First-principles data

[r2SCAN with semicore states] amorphous InGaZnO4 with a low mass density of 5.53 g cm⁻³, Ga atom (bonded to 4 O at 1.80 to 1.88 Å), defect-free, quenched sample 6 (remark: such values missed their lab check; a learned potential made the glass): quadrupole coupling C_Q of ⁷¹Ga = 14.9 MHz
[transition-state theory on rev-vdW-DF2//r2SCAN+rVV10] clean Si(001)-(2×1) under −3.0% biaxial strain, reaction Sn (second layer) + Si (top layer) → Sn (top layer) + Si (second layer) (direct exchange between the top two layers; the two bonded atoms swap places directly, with no adatom or vacancy to help), 2.22 nm² cell (remark: not checked against measurements): log10 of the rate constant of crossing the barrier in s⁻¹ (400 °C) = 7.1, log10 of the rate constant of crossing the barrier in s⁻¹ (600 °C) = 8.5, log10 of the rate constant of crossing the barrier in s⁻¹ (800 °C) = 9.4, log10 of the rate constant of crossing the barrier in s⁻¹ (1000 °C) = 10.0
[rev-vdW-DF2] CoCl2 adsorbate on the Co/Si-terminated CoSi2(110) facet (remark: this method missed its lab check on binding energies): harmonic free energy of adsorption at 10 Pa (200 °C) = -2.13 eV, harmonic free energy of adsorption at 10 Pa (300 °C) = -1.86 eV, harmonic free energy of adsorption at 10 Pa (400 °C) = -1.58 eV
[scalar-relativistic Hartree-Fock] an isolated pair of neutral Zr and Os atoms, lowest electronic state found, head-on collision, by centre-of-mass energy (remark: not checked against measurements; lacks spin-orbit coupling, which matters here): distance of closest approach (at 1 eV) = 1.972 Å, distance of closest approach (at 3 eV) = 1.798 Å, distance of closest approach (at 10 eV) = 1.585 Å, distance of closest approach (at 30 eV) = 1.394 Å, distance of closest approach (at 100 eV) = 1.164 Å
[LAK on r2SCAN geometries] a-In-Zn-O (cation ratio In:Zn = 2:1), O atom (bonded to 3 In; 3.17 Å from the defect) at an O vacancy (charge 0; the missing O was bonded to 3 In; nearest metals In at 1.6 Å, In at 2.0 Å, In at 2.3 Å, In at 3.6 Å and In at 3.6 Å) (remark: such values missed their lab check; a learned potential made the glass; it may ionize in a larger cell): quadrupole coupling C_Q of ¹⁷O = -3.54 MHz
[transition-state theory on ωB97M(2)//PBE0-D3(BJ)] the gas-phase reaction Mg(OiPr)2 → MgH(OiPr) + Me2CO (remark: not checked against measurements; the saddle lies below the separated products): log10 of the high-pressure rate constant in s⁻¹ (200 °C) = 0.1, log10 of the high-pressure rate constant in s⁻¹ (300 °C) = 2.5, log10 of the high-pressure rate constant in s⁻¹ (400 °C) = 4.2
[r2SCAN+rVV10] Hf2Si2O5N2 with an amorphous structure, reaction Hf-O + HF → Hf-F + H-O of one molecule with one Hf-O bond, at one 1.89 Å bond picked as typical, with the attacked Hf bonded to 3 O and 2 N, and the leaving O to 1 Si and 1 Hf at an angle of 157° to the bond, with the molecule beside it, before it reacts (remark: a learned potential made the glass): distance from the attacked Hf to the leaving O = 1.89 Å, distance from the attacked Hf to the molecule's F = 4.19 Å, distance from the molecule's F to the transferred H = 1.00 Å, distance from the leaving O to the transferred H = 3.54 Å
[r2SCAN+rVV10] fluorinated wurtzite ZnO(0001), with 5.6 bridging F per nm², etch step *ZnF2 + *O + HF(g) + H2O(g) → *ZnF2-F + *O-H + H2O(g) (HF splitting its H-F bond over ZnF2 and O, with H2O as the proton's relay), 1.08 nm² cell (remark: not checked against measurements; a higher saddle may lie on the way; other bonds change too; the barrier may be largely the molecule's release from another site; the polar slab has an unscreened field; the product isn't quite the equation's): reverse barrier (from the adsorbed products) = 1.06 eV
[PBE0-D3(BJ)//ωB97X-D3(BJ)] gas-phase dissociation HfF3(NMe2) → HfF2(NMe2) + F (remark: not checked against measurements): bond dissociation energy at 0 K = 6.70 eV
[r2SCAN meta-GGA] interstitial H in amorphous In-Ga-Zn oxide (In:Ga:Zn = 3:1:2), charge -1, with H bonded to Zn at 1.82 Å, In at 1.90 Å, and 2.40 Å from the nearest O (remark: a learned potential made the glass; this method's wavenumbers just missed their lab check): highest harmonic wavenumber of H = 1235 cm-1, Bader charge of H = -0.43 e
[HSE06 hybrid DFT] a regular O atom near the interface of amorphous HfO2 on amorphous InGaZnO4, 0.1 Å into the amorphous InGaZnO4 from interface 2, total charge +1, reaction: O-H → H on another O, sought towards the channel's middle (remark: one path at one site in one model; not checked against measurements): forward barrier = 0.93 eV, reverse barrier = 0.97 eV, reaction energy (final less initial state) = -0.04 eV
[r2SCAN + a Boltzmann size-effect model] rock-salt ZrN [Fm-3m, #225], (111) top surface, current in that plane and perpendicular to [10-1], single crystal with fully diffuse surfaces (remark: not checked against measurements; its bulk resistivity comes from a calculation that missed its lab check; the phonons aren't converged): thin-film resistivity at 295 K (5 nm thick) = 21.3 μΩ cm, thin-film resistivity at 295 K (10 nm thick) = 17.5 μΩ cm, thin-film resistivity at 295 K (20 nm thick) = 15.7 μΩ cm
[r2SCAN meta-GGA] amorphous oxide with a metal composition of In:Ga:Zn = 10:1:1, O atom (bonded to 2 In and 1 Zn; to 3 In and 1 Zn without the defect; 2.68 Å from the defect) at interstitial H (charge -1; as a hydroxyl; nearest metals Zn at 2.5 Å, In at 2.6 Å, In at 2.6 Å, In at 3.0 Å and In at 3.3 Å) (remark: not checked against measurements; a learned potential made the glass; it may ionize in a larger cell; metals trap two of the electrons, and in HSE06 such forms are almost never as stable as charge +1; without the cell's charged background, about 0.2 eV higher per unit of positive charge; with the core hole its sign may differ): initial-state O 1s binding-energy shift (relative to its element's mean in the defect-free film) = -0.45 eV, initial-state O 1s binding-energy shift (relative to the same atom without the defect) = -0.59 eV
[DFT-LDA] vacancy-compensated Be-doped wurtzite GaN (Be on 6.25% of cation sites, vacancies on 2.08% of N sites), stress-free, one quasi-random Ga45Be3N47 cell, single domain (remark: the same calculation in r2SCAN+rVV10 missed its lab check): piezoelectric constant d33 = 2.9 pm/V, piezoelectric constant d31 = -1.5 pm/V, piezoelectric constant d15 = -3.4 pm/V, piezoelectric constant d33,f of a clamped film (along c) = 2.12 pm/V
[rev-vdW-DF2//r2SCAN+rVV10] otherwise H-covered Si(001)-2×1, reaction SiH2Cl* + H* → SiH2* + HCl(g) (elimination from an adsorbed fragment; the group's Cl leaves with the other site's H, and its Si atom bonds to that site) at neighbouring atoms of two dimers in one row (Ge-SiH2Cl and Ge-H), 2.36 nm² cell (remark: not checked against measurements): reaction energy (to the separated products) = 1.69 eV, reaction energy (to the adsorbed products, before desorption) = 1.49 eV, desorption energy of the gaseous product = 0.20 eV
[HSE06 on r2SCAN geometries] a-In-Zn-O (cation ratio In:Zn = 1:1), O atom (bonded to 2 In and 1 Zn; 2.89 Å from the defect) at interstitial H (charge -1; as a hydroxyl; nearest metals Zn at 2.4 Å, Zn at 2.5 Å, In at 2.5 Å, In at 2.6 Å and In at 2.7 Å) (remark: such values missed their lab check; a learned potential made the glass; it may ionize in a larger cell; metals trap two of the electrons, and in HSE06 such forms are almost never as stable as charge +1; includes a lasting rearrangement of the glass): quadrupole coupling C_Q of ¹⁷O = 4.24 MHz
[r2SCAN on HSE06 geometries] AlN, P-on-Al substitution, charge -1, spin 1/2, about Cs symmetry (remark: this charge is never the stable one): net spin on all the Al atoms = 0.14 electrons, net spin on all the N atoms = 0.37 electrons, net spin on all the P atoms = 0.49 electrons
[HSE06 hybrid DFT] polar orthorhombic HfO2 [Pca2_1, #29], Zr-on-Hf substitution (remark: this charge state isn't settled): distance from the Zr atom to its nearest neighbour, O (charge +2) = 2.00 Å, displacement of the Zr atom from the lattice site (charge +2) = 0.29 Å, distance from the Zr atom to its nearest neighbour, O (charge 0) = 2.02 Å, displacement of the Zr atom from the lattice site (charge 0) = 0.01 Å, distance from the Zr atom to its nearest neighbour, O (charge -4) = 2.08 Å, displacement of the Zr atom from the lattice site (charge -4) = 0.47 Å
[RPBE//rev-vdW-DF2] Ti(C2H4)Cl3 on Al-terminated gamma-TiAl(110) (remark: the same calculation in rev-vdW-DF2 missed its lab check): formation energy (against Ti(s), CH4(g), HCl(g) and H2(g)) = -2.25 eV
[r2SCAN meta-GGA] cubic NiSi2 [Fm-3m, #225], unsupported Ø 1.66 nm nanowire with [110] axial orientation, made, 63 atoms per repeat, as Ni21Si42: share of the bulk's bonds lost in the ideal cut (bonds of up to 2.8 Å) = 14 %, share of undercoordinated atoms in the ideal cut = 48 %
[r2SCAN+rVV10] hydroxylated rutile SnO2(110), with 4.7 terminal OH and 4.7 bridging OH per nm², after replacing 0.8 OH per nm² by F, 1.29 nm² cell (remark: from a provisional projection; sensitive to the slab's thickness): mean ICOHP of the intact back bonds to O before the modification (surface Sn bonded to 1 F of the added atoms) = -4.54 eV, mean ICOHP of the intact back bonds to O after the modification (surface Sn bonded to 1 F of the added atoms) = -4.64 eV
[r2SCAN meta-GGA] amorphous oxide with a metal composition of In:Ga:Zn = 1:1:4, Ga atom (bonded to 4 O; 3.26 Å from the defect) at interstitial H (charge -1; as a hydroxyl; nearest metals Zn at 2.4 Å, Zn at 2.5 Å, Ga at 2.5 Å, Ga at 2.8 Å and In at 3.2 Å) (remark: not checked against measurements; a learned potential made the glass; it may ionize in a larger cell; metals trap two of the electrons, and in HSE06 such forms are almost never as stable as charge +1; includes a lasting rearrangement of the glass; without the cell's charged background, about 0.2 eV higher per unit of positive charge; with the core hole its sign may differ): initial-state Ga 1s binding-energy shift (relative to its element's mean in the defect-free film) = -0.14 eV, initial-state Ga 1s binding-energy shift (relative to the same atom without the defect) = 0.03 eV
[RPBE] single Mo adatom on the adsorbate-free W-terminated WC(0001) face (remark: the same calculation in r2SCAN+rVV10 missed its lab check on barriers): hopping diffusion barrier in the easiest direction = 0.431 eV
[r2SCAN+rVV10 with PBEsol's Born charges and ε∞] rutile TiO2 with 1 Al for Ti and 1 F for O in 16 formula units, lowest arrangement found, stress-free, space group Cm, the ideal rutile cell's axes a ≤ b, single domain at 0 K and fixed strain (remark: this method missed its lab check; the cell is polar, so this may be a frozen ferroelectric's response; undoped rutile TiO2 comes out much too soft): permittivity between fields of ±1 MV/cm (along c) = 217, polarization induced by 1 MV/cm (along c, in the stiffer sense) = 18.13 μC/cm², energy density stored at 1 MV/cm (along c, in the stiffer sense) = 7.78 J/cm³, polarization induced by 1 MV/cm (along c, in the softer sense) = 20.10 μC/cm², energy density stored at 1 MV/cm (along c, in the softer sense) = 8.47 J/cm³